## monoclinic C16H36Ag2N4O5 (10-1) surface (#5), outermost layer H (out of 3 H), subsurface H (out of CH3O), C, CH2O (out of CH3O), 2 H, 2 H (out of 3 H) and O, from the bulk band edges
r²SCAN+rVV10 results
EA: 0.9 eV